## CrB-type NiB, applied [010]–[100] shear of +3%
MACE-MPA-0 (machine-learned potential) results
lowest ω_opt(Γ) (< 0 if imaginary): 196.2 cm-1

## Ta3Mo in Immm, at the lattice parameters of Zr3Mo
HSE03 results
lowest ω_opt(Γ) (< 0 if imaginary): 81.86 cm-1

## Hf2Pb in I4/mmm
PET-OMat-S (machine-learned potential) results
lowest ω_opt(Γ) (< 0 if imaginary): 113.6 cm-1

## ZnSnSb2 in I-42d, (110) in-plane biaxial strain of +1.5%, no out-of-plane cell relaxation
DFT-r2SCAN results
lowest ω_opt(Γ) (< 0 if imaginary): 51.89 cm-1

## PbBeSnTe3 in Imm2
MACE-MPA-0 (machine-learned potential) results
lowest ω_opt(Γ) (< 0 if imaginary): -306.2 cm-1

## ordered In0.5Ga0.25Al0.25P in Pm, -2% axial strain in the [010] direction
DFT-r2SCAN results
lowest ω_opt(Γ) (< 0 if imaginary): 55.29 cm-1

## GeO2 in I41/amd
vdW-DF3-opt1 results
lowest ω_opt(Γ) (< 0 if imaginary): 188.4 cm-1

## Zr3Sc3Ru2Pd4 in I4/mmm, +0.8% (110) biaxial strain
DFT-PBEsol results
lowest ω_opt(Γ) (< 0 if imaginary): 71.11 cm-1